transition-state theory on r²SCAN+rVV10 run on otherwise clean Si(001)-(2×1) with one subsurface Ge atom directly below the reaction site, reaction SiH3* → SiH2* + H* (decomposition of an adsorbed fragment; the group's H moves to a surface Si atom that is three or more bonds from its site, and its Si atom bonds to a surface Si atom that is bonded to its site) at the two atoms of one dimer (Si-SiH3 and Si-H), 2.36 nm² cell (remark: this method missed its lab check on barriers; a bare dimer is flat rather than buckled in some state; a spin crossing wasn't calculated; a structure isn't fully relaxed) finished: lg(k/s⁻¹) at 400 °C = 5.7, lg(k/s⁻¹) at 600 °C = 7.3, lg(k/s⁻¹) at 800 °C = 8.2, lg(k/s⁻¹) at 1000 °C = 8.9
transition-state theory on RPBE//r²SCAN+rVV10 run on α-cristobalite SiO2(101) with single silanols (one OH per surface Si) at 4.9 per nm², reaction O-SiH3* + H2O → O-SiH2(OH)* + H2 (co-reactant's ligand exchange; following O-H* + SiH3(NiPr2) → O-SiH3* + HNiPr2; the grafted Si is bonded to one O of the surface), 1.63 nm² cell (remark: r2SCAN+rVV10 missed its lab check on barriers) finished: log10 of the surface reaction rate constant in s⁻¹, starting from the adsorbed state, at 300 °C = -1.5, log10 of the surface reaction rate constant in s⁻¹, starting from the adsorbed state, at 400 °C = 0.2